1. MgCd5S5Se (P3m1, No. 156): mTASK hole effective mass m_h* harmonically averaged over directions 0.557 mₑ
2. LaTaO4 (I41/amd, No. 141): EV93 (remark: doubtful) hole effective mass m_h* harmonically averaged over directions 1.761 mₑ
3. Ca2AlNbO6 (Fm-3m): HSE06 (remark: doubtful: two programs disagree under PBEsol) hole effective mass m_h* harmonically averaged over directions 1.105 mₑ
4. ordered GaTe0.5Se0.5 (P3m1, No. 156), P3m1 configuration, 33% heteroatomic pairs: r2SCAN+D3(BJ) hole effective mass m_h* harmonically averaged over directions 0.234 mₑ, total energy with respect to the P-6m2 configuration with 33% unlike-atom pairs 0.620 meV/atom
5. La3CuSiSe7 (P63, No. 173): N12 hole effective mass m_h* harmonically averaged over directions 0.859 mₑ
6. CsRb2ReO4 (I-4): PBEsol hole effective mass m_h* harmonically averaged over directions 3.353 mₑ
7. CuC2N3 (Cmcm, No. 63): r2SCAN+D3(BJ) (remark: doubtful) hole effective mass m_h* harmonically averaged over directions 1.006 mₑ
8. Al2TaNbO8 (Cm), -2% biaxial strain in the (100) plane: r²SCAN hole effective mass m_h* harmonically averaged over directions 3.031 mₑ, strain energy 11.24 meV/atom, avg. in-plane stress (+ = tension) -7.505 GPa
9. CsNa2TaSe4 (I-42m, No. 121): PBEsol hole effective mass m_h* harmonically averaged over directions 1.281 mₑ
10. FeP4 (C2221, No. 20): r2SCAN+rVV10 (remark: doubtful) hole effective mass m_h* harmonically averaged over directions 0.865 mₑ
11. C22H24S4 (P-1, No. 2): r2SCAN+D3(BJ) hole effective mass m_h* harmonically averaged over directions 2.223 mₑ
12. C2H2N6O4 (P21/c, No. 14): r2SCAN+rVV10 (remark: doubtful) hole effective mass m_h* harmonically averaged over directions 5.558 mₑ
13. Cs2NaGaBr6 (Fm-3m, No. 225), at the lattice parameters of Cs2NaInBr6: WC (remark: doubtful) hole effective mass m_h* harmonically averaged over directions 1.330 mₑ
14. Rb3NaAu2As2 (Pm): r²SCAN hole effective mass m_h* harmonically averaged over directions 1.554 mₑ
15. LiAl2NbO6 (R3, No. 146): r²SCAN hole effective mass m_h* harmonically averaged over directions 2.314 mₑ
16. ordered Cd0.75Zn0.25Se0.25Te0.75 (P3m1, No. 156): MVS hole effective mass m_h* harmonically averaged over directions 0.419 mₑ
17. SrPb2Te3 (Immm): LDA hole effective mass m_h* harmonically averaged over directions 0.152 mₑ, Hill-averaged shear modulus G_H 24.62 GPa, VRH Young's modulus 62.94 GPa, ν (Hill average) 0.278, v_L (polycrystal) 3.317 km s⁻¹
18. Li4Sr4Bi3Sb (I4mm), +1.5% uniaxial strain along [100], other dimensions held: r²SCAN hole effective mass m_h* harmonically averaged over directions 0.234 mₑ, strain energy 1.385 meV/atom, longitudinal stress in uniaxial tension (+) or compression (−) 0.992 GPa
19. KNaCdSnS4 (I-4): LAK hole effective mass m_h* harmonically averaged over directions 0.999 mₑ
20. C2Cl4N3P (Cmcm, No. 63), at a pressure of 1 GPa: r2SCAN+D4 hole effective mass m_h* harmonically averaged over directions 1.629 mₑ
21. C4H3F2N (Pbca, No. 61): r2SCAN+D3(BJ) (remark: doubtful) hole effective mass m_h* harmonically averaged over directions 2.833 mₑ
22. Y2SeO6 (I-42m, No. 121), (110) biaxial strain, ε = -3%: PBEsol (remark: doubtful) hole effective mass m_h* harmonically averaged over directions 1.733 mₑ
23. MgCd2ZnTe4 (R3m), -2.25% biaxial strain in the (0001) plane, other dimensions held: PBEsol hole effective mass m_h* harmonically averaged over directions 0.259 mₑ, strain energy 10.85 meV/atom, avg. in-plane stress (+ = tension) -2.359 GPa
24. ZrTiO4 (P-421m), +2% uniaxial strain along [001], other dimensions held: LDA hole effective mass m_h* harmonically averaged over directions 2.136 mₑ